Formula, Space group, Method, Result
cobalt palladium antimonide (Co₃PdSb₁₂), R3̄, r2SCAN meta-GGA, single-crystal elastic constant C11 155 GPa; single-crystal elastic constant C12 50.8 GPa; single-crystal elastic constant C13 55.3 GPa; single-crystal elastic constant C33 147 GPa; single-crystal elastic constant C44 60.6 GPa; single-crystal elastic constant C14 -8.7 GPa
intermetallic SrMg₂In, Cmcm, r2SCAN meta-GGA, single-crystal elastic constant C11 55.7 GPa; single-crystal elastic constant C12 21.2 GPa; single-crystal elastic constant C13 20.7 GPa; single-crystal elastic constant C22 61.7 GPa; single-crystal elastic constant C23 9.5 GPa; single-crystal elastic constant C33 75.7 GPa
intermetallic Sr₃In₂Ga₄, C2/m, r2SCAN meta-GGA, single-crystal elastic constant C44 33.9 GPa; single-crystal elastic constant C55 32.6 GPa; single-crystal elastic constant C66 30.3 GPa; single-crystal elastic constant C15 -8.6 GPa; single-crystal elastic constant C25 -5.1 GPa; single-crystal elastic constant C35 -12.8 GPa
C₁₂H₇BrN₂O₂S, P1̄, r2SCAN+rVV10, single-crystal elastic constant C45 0.3 GPa; single-crystal elastic constant C46 1.5 GPa; single-crystal elastic constant C56 -1.0 GPa